Computed values

We ran SevenNet-0 (machine-learned potential) on a neutral missing Y atom in hexagonal yttrium(III) oxide in P-3m1 (O-rich chemical potentials, 30 atoms per supercell, biaxial ε∥ = +1% in (0001)) and found that its formation energy is 3.4 eV.